Calculated properties

We ran HSE06 on r2SCAN+rVV10 geometries on La-doped 180° (010) domain wall (La on the Hf site) in the polar orthorhombic Pca2_1 phase of Hf0.5Zr0.5O2 (tetragonal-preserving, in-register wall, planar cation ordering alternating along c, -2% biaxial strain normal to the polar direction, q=-1, defect at (0, 0, 0) in non-polar parent coordinates, wall area per defect 53 Å²) (remark: not checked against measurements; uncorrected for its images' field, which can attract the wall) and found that its absolute energy difference between the two domains is 0.012 eV.